Simulation summary

rutile TiO2 supercell (16 formula units) with 1 Zr substituting for Ti, stress-free, space group Fmm2 by PBEsol (remark: not checked against measurements) -> lowest zone-centre optical mode frequency (48-atom cell, LO–TO splitting neglected) 33 cm^-1, highest Γ-point optical phonon frequency (48-atom cell, without LO-TO splitting) 798 cm^-1
zinc-blende AlAs (F-43m), interstitial K, with the pure elements as reservoirs by r2SCAN with HSE06 band edges (remark: a lower state may be missing; not checked against measurements) -> energy of defect formation with the Fermi level at the gap centre 2.70 eV, lowest-formation-energy charge state at midgap 1 e
hexagonal GeO2, interstitial titanium (Ti_i) by HSE06 (remark: a lower state may be missing; a further charge may be stable; this method missed its lab check) -> maximum stable charge state 4 e, q_min (lowest stable charge state) 0.00 e
cobalt impurity at the Σ5 (310)[001] symmetric tilt boundary in fcc rhodium, substitutional (Rh replaced), solute loading 4.38 atoms per nm² by LDA + Landauer transport (remark: the same calculation in r2SCAN missed its lab check on pure metals' clean boundaries; the solute changed the boundary's structure; the functionals differ widely on the added resistance; what a magnetic solute adds depends strongly on the functional; may not be converged) -> spin-resolved specific resistance (spin up) 1.01 fΩ m², spin-down specific resistance 0.970 fΩ m²
Σ29 (423)[11-2] symmetric tilt grain boundary in diamond-cubic Si by HSE06 (remark: not checked against measurements) -> grain boundary energy per unit area 0.775 J/m²
Cl at the asymmetric 52.2° grain boundary (3 -4 0)/(2 -11 10) (Σ75) in fcc Cu, lowest arrangement found, 8.34 solute atoms per nm² by r2SCAN + Landauer transport (remark: this method missed its lab check on pure metals' clean boundaries; the solute changed the boundary's structure) -> solute-induced increase in specific grain boundary resistance 1.396 fΩ m², specific resistance 1.59 fΩ m², mean reflection coefficient for electrons 65.0 %, area-normalised Landauer conductance, G/A 0.4085 ×10¹⁵ S/m²
bare Ru(0001), reaction [C5H7O2]* + Ru(PhEt)(Et-chd) → [C5H7O2]Ru(PhEt)* + Et-chd (Ru(PhEt)(Et-chd) = (1-ethyl-1,4-cyclohexadiene)(ethylbenzene)ruthenium) at a full inhibitor layer of acetylacetone (enol) (bound by Hacac → C5H7O2* + ½ H2; 2.5 per nm²), less one molecule per cell,, 1.57 nm² cell by rev-vdW-DF2//r2SCAN+rVV10 (remark: not checked against measurements; other bonds change too) -> reaction energy to the fully separated products, referenced to the separated reactants -0.67 eV
CH3CC(a) → CH2CC(a) + H(a) on Al3Sc(111)-Al/Sc by RPBE//rev-vdW-DF2 (remark: not checked against measurements) -> energy of reaction with all species adsorbed separately 0.31 eV
MoHF4 → MoF4 + H (gas phase) by PBE0-D3(BJ)//ωB97X-D3(BJ) (remark: not checked against measurements) -> bond dissociation energy (BDE) at 0 K 1.66 eV
MoF6 (g) + 6 Al(CH3)3 (g) = Mo (s) + 6 Al(CH3)2F (g) + 3 C2H6 (g) by RPBE//rev-vdW-DF2 (remark: this method missed its lab check, putting depositions too far uphill) -> reaction energy (electronic) -8.79 eV, Gibbs reaction energy at 200 °C, all gases at 1 bar each -9.57 eV, Gibbs reaction energy at 300 °C, all gases at 1 bar each -9.78 eV, Gibbs reaction energy at 400 °C, all gases at 1 bar each -9.98 eV
α-phase Al2O3(0001) surface after hydroxylation, with an areal density of bridging OH of 15.3 nm⁻², reaction O-H* + MgCp2 → O-Mg(C5H5)* + CpH (first ligand exchange), 1.37 nm² surface cell by HSE06-D3(BJ)//r2SCAN+rVV10 (remark: not checked against measurements) -> adsorption energy before reaction (negative if bound) -1.40 eV, reaction energy with both reactants and products at infinite separation -0.48 eV, reaction energy from separated reactants to separated products, best site found -1.49 eV, energy of the adsorbed products relative to the separated reactants, before desorption -1.18 eV, energy cost of desorbing the gaseous product from the surface 0.70 eV
baddeleyite-type HfO2, chromium on the hafnium site (Cr_Hf), spin-polarized, total moment 1 μB at charge state +1 and 2 μB at charge state 0 by r2SCAN (remark: this method missed its lab check) -> charge-state transition level (1+/0) referenced to the VBM 0.47 eV, charge-state transition level (1+/0) under the CBM 4.11 eV
SiO2/Si(001) interface (model 2), Si dangling bond (backed by three Si, a model of the Pb1 centre) near the interface, 1.1 Å from interface 2 on the Si side by HSE06 (remark: one site in one model) -> net spin magnetic moment in charge state 0 1 Bohr magnetons, d(Si–Si), shortest bond of the Si atom, q = 0 2.329 Å, q_IAO(Si), charge state 0 -0.10 e, peak single-atom spin from Hirshfeld population analysis, on Si, in the 0 charge state 0.57 Bohr magnetons
gas-phase dissociative ionization e⁻ + AlH2Me → AlH2 + CH3⁺ + 2 e⁻ by ωB97M-V//ωB97X-D3(BJ) (remark: not checked against measurements) -> thermodynamic threshold (T = 0 K) 13.33 eV
gaseous Rh4F20, from the crystal with space group P21/c, 2 formula units per primitive cell by rev-vdW-DF2 (remark: a free molecule has an imaginary mode; a free molecule's electronic state is unsure) -> dipole moment magnitude 0.00 D, lowest harmonic vibrational frequency 19 cm^-1, average length of the Rh–F bonds 1.901 Å
ilmenite-structured LaErO3, unstressed R-3 structure by r2SCAN+rVV10 (remark: not checked against measurements; the ilmenite-type cell's phonons weren't tested) -> shortest cell length 5.924 Å, second-largest lattice parameter 5.924 Å, length of the longest cell axis 15.359 Å, formula unit volume V_fu 77.79 Å3, largest displacement magnitude u_max from ideal positions 0.15 Å